{"compound": "slab model of the orthorhombic Pca21 HfO₂ (100) surface (free-standing, 6 cation layers)", "system": "c as the polar axis, biaxial strain of -1.5%, no adsorbates", "method": "LDA on r2SCAN+rVV10 geometries", "remark": "not checked against measurements", "surface energy γ (mean of both faces, relative to the equally strained crystal) [J/m^2]": 1.94, "E − E_bulk(monoclinic P21/c, unstrained) [meV per cation]": 543.1, "ΔE_bulk of the parent crystal at the same strain vs. the strain-free m-phase (P21/c) [meV per cation]": 49.3, "size of the vacuum-level shift from one face to the other [eV]": 0.00}
{"compound": "amorphous In₂O₃", "system": "O atom (neighbours In at 2.12 Å (which has 5 O), In at 2.15 Å (5 O), In at 2.24 Å (4 O), In at 2.43 Å (5 O); 2.59 Å from the defect) at interstitial H (charge -1; as H on metal; nearest metals In at 1.9 Å, In at 1.9 Å, In at 2.6 Å, In at 2.6 Å and In at 3.8 Å)", "method": "LAK ΔSCF on r2SCAN geometries", "remark": "not checked against measurements; a learned potential made the glass; usually not the lowest form at this charge; without the cell's charged background, about 0.2 eV higher per unit of positive charge", "O 1s core-level shift (CLS) from the mean O binding energy in the pristine film [eV]": -0.02}
{"compound": "short-circuited metal-insulator-metal stack of hexagonal wurtzite AlN(0001) with SrO-terminated SrVO₃(001) on both sides", "system": "8 cation planes thick, cubic perovskite SrVO3 strained to fit the film, single domain, planes counted from the interface that the polarization points away from", "method": "r2SCAN+rVV10", "remark": "not checked against measurements; an electrode reconstructed; an interface reacted", "DOS at the Fermi level in cation layer 7 [per eV per cation]": 0.0086, "DOS at the Fermi level in cation layer 8 [per eV per cation]": 0.081}
{"compound": "oxygen adatom on amorphous Al₂O₃ with a surface OH density of 7.2 per nm²", "system": "at an adsorbate coverage of 0.90 per square nanometre", "method": "r2SCAN+rVV10", "remark": "one small patch, and a learned potential made the glass; the surface is metastable, as it has a lower form; at best metastable, as a reacted form is lower in r2SCAN+rVV10; a bond of the surface opens", "Bader charge on the adsorbate (net, positive for electron loss) [e]": -0.76, "vacuum energy level shift on adsorption [eV]": 0.06, "absolute Hirshfeld spin moment of the adsorbate [μB]": 0.00}
{"compound": "electron-induced dipolar dissociation of gaseous ZnCl(OCH₂CF₃) into Cl⁻ and rearranged Zn(OCH₂CF₃)⁺", "method": "ωB97M-V//ωB97X-D3(BJ)", "remark": "not checked against measurements", "Eth (thermochemical, 0 K) [eV]": 9.18}
{"compound": "diamond cubic silicon", "space_group": "Fd3̄m, #227", "system": "indium-vacancy complex (In_Si–V_Si), total magnetization (μB): 0 for q = +1, 1 for q = 0", "method": "DD-r2SCAN", "remark": "it has rearranged away from the named sites; such values missed their lab check", "vertical emission energy for radiative electron capture at charge state +1 [eV]": 0.77, "vertical optical transition energy for electron ionization at q = 0 [eV]": 0.84, "vertical optical emission energy, defect to valence band, charge 0 before capture [eV]": 0.31, "vertical excitation energy from the VBM to the defect level, initial charge state +1 [eV]": 0.38}
{"compound": "β-gallium oxide", "space_group": "C2/m, #12", "system": "pair made of a carbon substitutional on oxygen and a zinc substitutional on gallium (C_O–Zn_Ga), +3 charge state, on 4-fold gallium and 3-fold oxygen sites, in C1 symmetry", "method": "RPBE at r2SCAN's lattice", "⟨d(C–O)⟩ over 3 O neighbors of the defect C [Å]": 1.300}
{"compound": "transition state of the gas-phase silylation Mo(CH2CHCH2)Cp(CO)2 + Si2H6 → Mo(SiH3)Cp(CO)2 + SiH3CH2CHCH2", "system": "reaction path with 2S+1 = 1", "method": "ωB97X-D3(BJ)", "magnitude of ν_imag [cm^-1]": 363, "net charge of the first reactant fragment from Hirshfeld population analysis [e]": 0.03}
{"compound": "gaseous ZnMe(NMe2)", "system": "name: (dimethylamido)(methyl)zinc", "method": "binary-encounter-Bethe (BEB) theory on Hartree-Fock orbitals with an ωB97M-V threshold", "remark": "not checked against measurements", "total electron impact ionisation cross-section at 50 eV [Å²]": 13.0, "total electron impact ionisation cross-section at 70 eV [Å²]": 13.9, "total electron impact ionisation cross-section at 100 eV [Å²]": 13.7, "total electron impact ionisation cross-section at 200 eV [Å²]": 11.2, "total electron impact ionisation cross-section at 500 eV [Å²]": 6.86, "total electron impact ionisation cross-section at 1000 eV [Å²]": 4.28}
{"compound": "monoclinic IGZO", "space_group": "P2/m, #10", "system": "pair made of a hydrogen interstitial and interstitial oxygen (Hᵢ–Oᵢ), ordered-cation model, N↑ − N↓ equivalent to 1 μB at q = +2 and 0 μB at q = +1, q = +1 not in its lowest-energy configuration but a metastable one", "method": "HSE06", "remark": "the pair isn't bound at some charges; one vibration describes it poorly; from an extrapolated curve; such barriers missed their lab check, and real ones can be far lower", "Eb (Marcus), electron capture, q = +2 [eV]": 0.22, "Marcus activation energy for hole capture by the defect in charge state +1 [eV]": 0.14}
{"compound": "aqueous equilibrium [LaF5(H2O)]²⁻ ⇌ [LaF5(OH)]³⁻ + H⁺", "method": "r2SCAN-D4/SMD//B3LYP-D4 with 12 explicit outer waters", "remark": "the same calculation in ωB97M-V/SMD missed its lab check; the method's mean absolute error on like measurements is 2.6 log units", "pKa value at 25 °C": 10.9}
{"compound": "a-In–Ga–Zn–O with cation ratio In:Ga:Zn = 2:1:2", "system": "O atom (bonded to 2 In, 1 Ga and 1 Zn; 2.99 Å from the defect) at an O vacancy holding one H (charge +1; as H on metal; the missing O was bonded to 3 In and 1 Ga; nearest metals Ga at 1.8 Å, In at 2.4 Å, In at 2.5 Å, In at 2.5 Å and Ga at 3.6 Å)", "method": "HSE06 on r2SCAN geometries", "remark": "such values missed their lab check; a learned potential made the glass", "¹⁷O NMR quadrupolar coupling parameter C_Q [MHz]": -3.50}
{"compound": "Rh(111) (clean surface)", "system": "C atom (bonded to 3 H and N; one of 4 alike) of intact adsorbed SiMe2(NMe2)2, surface concentration Γ = 1.01 nm⁻²", "method": "r2SCAN+rVV10", "distance from C to its nearest bonded H neighbour [Å]": 1.09, "longest C–H bond length [Å]": 1.10, "bonded C–N distance [Å]": 1.48, "z coordinate relative to the highest non-hydrogen atom of the slab without adsorbate [Å]": 2.8}
{"compound": "a shorted capacitor of polar (Pca21) Hf0.5Zr0.5O2 (001) between Mo(110) electrodes", "system": "8 cation planes thick, ordered alloy, bcc Mo strained to fit the film, abrupt single-domain model, polarization counted from cubic fluorite, with Y in place of all the outermost cations and 1/2 O removed for each outermost cation at its top interface, polarized away from the top interface, planes counted from the interface that the polarization points away from", "method": "r2SCAN+rVV10", "remark": "not checked against measurements", "average Bader charge of the cations in cation plane 7 [e]": 2.66, "average Bader charge of the cations in cation plane 8 [e]": 2.33}
{"compound": "layered hexagonal (held flat) Al0.75Sc0.25N with Ga on 16.7% of the cation sites", "system": "stress-free, one quasi-random Al28Sc12Ga8N48 cell", "method": "r2SCAN", "remark": "the same calculation in HSE06 missed its lab check", "calculated VBM–CBM gap (counting any defect levels) [eV]": 2.33}
{"compound": "Al(CH₃)₂F/γ-TiAl(110) (Al-terminated)", "method": "detailed balance with unit sticking on rev-vdW-DF2", "remark": "this method missed its lab check on binding energies", "log10 of the rate constant for desorption in s⁻¹ at 200 °C": 4.0, "log10 of the rate constant for desorption in s⁻¹ at 300 °C": 6.4, "log10 of the rate constant for desorption in s⁻¹ at 400 °C": 8.1}
{"compound": "reaction CFClI(g) → CFI(g) + Cl(g)", "method": "B2GP-PLYP-D3(BJ)//ωB97X-D3(BJ)", "remark": "not checked against measurements", "bond dissociation energy at 0 K [eV]": 2.75}
{"compound": "the reaction Pt(CH2CHCH2)2* → Pt(CH2CHCH2)* + CH2CHCH2* on Si-terminated PtSi(011) (axes b < a < c)", "method": "optB88-vdW//rev-vdW-DF2", "remark": "this method puts whole depositions too far uphill", "ΔE of reaction with adsorbates at infinite separation [eV]": 0.02}
{"compound": "aqueous conversion of [Ga(NH3)3(OH)(H2O)2]²⁺ (octahedral, singlet) to [Ga(NH3)3(OH)(H2O)]²⁺ (trigonal bipyramidal, singlet)", "system": "atom balance closed with H2O(liq)", "method": "PBE0-D3(BJ)/SMD//B3LYP-D4 with no outer waters", "remark": "not checked against measurements", "standard free energy change ΔG° at 25 °C [kJ/mol]": -5.3}
{"compound": "gas-phase dissociative ionization e⁻ + SiCpCl3 → SiCpCl2 + Cl⁺ + 2 e⁻", "method": "PBE0-D3(BJ)//ωB97X-D3(BJ)", "remark": "not checked against measurements", "Eth (thermochemical, 0 K) [eV]": 17.62}
{"compound": "Cr adatom on free-standing single-layer hexagonal BN with a four-atom vacancy (one N plus its three nearest neighbours) and 6 O-substituted rim atoms", "method": "HSE06+rVV10 on r2SCAN+rVV10 geometries", "remark": "not checked against measurements", "out-of-plane migration barrier through the layer from the landing site [eV]": 0.55}
{"compound": "the gas-phase reaction WO2Cl2 → WO2Cl + Cl", "method": "PBE0-D3(BJ)", "bond dissociation enthalpy at 298 K [kJ/mol]": 445.9, "reaction entropy at 298 K and 1 bar [J/(mol K)]": 149}
{"compound": "unmodified molybdenum (110)", "system": "ordered monolayer of the phosphonic acid C18H39O3P (R-PO(OH)2 → RPO3* + H2, R = octadecyl), molecular coverage 4.09 nm⁻², 2 per periodic cell", "method": "rev-vdW-DF2", "remark": "not checked against measurements", "average reaction energy per adsorbate (uncoated surface and gas as reference, negative = favourable) [eV]": -4.69, "area-normalized reaction energy with respect to the uncoated substrate and the vapor (negative values favorable) [eV/nm²]": -19.2, "WF of the uncoated surface [eV]": 4.83}
{"compound": "a free-standing (0001) film of 10 cation layers cut from layered hexagonal (P63/mmc) ZnO", "system": "indexed on a 3.4 × 3.4 × 4.4 Å cell, bare", "method": "LDA on r2SCAN+rVV10 geometries", "remark": "not checked against measurements", "surface energy γ (mean of both faces) [J/m^2]": 0.65, "ΔE vs. bulk WZ (P63mc) [meV per cation]": 205.4, "energy of the crystal that it was cut from relative to the bulk wurtzite (P63mc) phase [meV per cation]": 123.7, "size of the vacuum-level shift from one face to the other [eV]": 0.00}
{"compound": "a-Hf₂Si₂O₅N₂", "system": "reaction Si-O + H2O → Si-OH + H-O of one molecule with one Si-O bond, attack on Si in one SiO4 unit, breaking a representative 1.59 Å bond to the O that bridges 1 Si and 1 Hf at 129°", "method": "PBE0-D3(BJ) on r2SCAN+rVV10 geometries", "remark": "barely checked against measurements; a learned potential made the glass; other bonds change too; probably about 0.2 eV too low, to judge by coupled cluster on molecules; the search is unsure in glasses with a metal; includes the molecule's move from another atom, where it may react more easily; the attacked bond doesn't fully break", "energy barrier relative to the most stable pre-reaction complex at the bond [eV]": 1.31}
{"compound": "slab model of the tetragonal ZrO₂ (112) surface (P42/nmc, free-standing, 8 cation layers)", "system": "top and bottom surfaces each with 5 H₂O added per 37 Å², Miller indices of the 3.6 × 3.6 × 5.2 Å cell", "method": "r2SCAN+rVV10", "remark": "not checked against measurements; it may have no barrier to the lower form; only metastable", "⟨dM–O⟩ for surface μ_3-O [Å]": 2.09, "mean Bader charge of 3-coordinate oxygen at the surface [e]": -1.30, "⟨M–OH⟩ bond length for surface OH on 1 metal center [Å]": 2.16, "mean net Bader charge of OH attached to 1 cation at the surface [e]": -0.70, "avg. M–OH bond length (surface OH, bound to 2 cations) [Å]": 2.23, "average Bader charge of surface OH bonded to 2 cations [e]": -0.71}
{"compound": "the gas-phase dissociative ionization e⁻ + CHF2Cl → CF2Cl⁺ + H + 2 e⁻", "method": "ωB97M-V//ωB97X-D3(BJ)", "Eth (thermochemical, 0 K) [eV]": 12.69}
{"compound": "Ge-centred dangling bond with Si₂Ge back-bonds near the SiO₂/Si₀.₇₅Ge₀.₂₅(001) interface with Si₀.₇₅Ge₀.₂₅ at its own relaxed lattice constant", "system": "0.9 Å into the Si0.75Ge0.25 from interface 1, total charge 0, reaction: Ge• + H2 → Ge-H + H", "method": "LC-ωPBE", "remark": "one path at one site in one model; the released atom ends up bonded, not free; an end point may not be fully relaxed; the same calculation in HSE06 missed its lab check", "EIS relative to neutral DB + H₂(g) [eV]": 0.07, "apparent reaction barrier measured from the isolated neutral dangling bond and gaseous H₂ [eV]": 1.46, "relative energy of the final state (zero: separated neutral dangling bond and H₂ gas molecule) [eV]": 0.90, "ΔE of reaction, isolated reactants to isolated products [eV]": 1.12}
{"compound": "CaCu5-type SrCu₅", "method": "r2SCAN", "remark": "not checked against measurements", "(ρ₀λ)_a, constant mean free path [×10⁻¹⁶ Ω m²]": 14.3, "c-axis ρ₀λ figure of merit in the constant-mean-free-path approximation [×10⁻¹⁶ Ω m²]": 7.19, "product of bulk resistivity and electron mean free path, averaged over current directions, with constant mean free path [×10⁻¹⁶ Ω m²]": 10.7}
{"compound": "C54 TiSi2", "space_group": "Fddd", "system": "Pt migration by the vacancy mechanism, path: the lowest for long-range travel along one line, on Ti's site, paired with a vacancy of Ti", "method": "PBEsol", "remark": "a rival form or path lies close; not checked against measurements", "ΔVm (> 0 if the migration barrier rises under compression) [Å³]": 8.5, "slope of migration energy vs. tensile biaxial strain in the (001) plane [meV/%]": -123, "strain derivative of the migration barrier for uniaxial stress along [100] (tensile strain positive) [meV/%]": -63}
{"compound": "amorphous In-Ga-Zn oxide (In:Ga:Zn = 2:2:1)", "system": "Zn atom (bonded to 4 O at 1.94 to 2.07 Å), defect-free, quenched sample 4", "method": "r2SCAN", "remark": "such values missed their lab check; a learned potential made the glass", "C_Q (e²qQ/h) of ⁶⁷Zn [MHz]": 14.6, "asymmetry ηQ of the quadrupole coupling tensor": 0.45}
{"compound": "gas-phase negative ion formation via e⁻ + AlCl₂(SH) → AlCl(SH)⁻ + Cl", "method": "r2SCAN-D4//ωB97X-D3(BJ)", "remark": "not checked against measurements", "Eth (thermochemical, 0 K) [eV]": 2.97}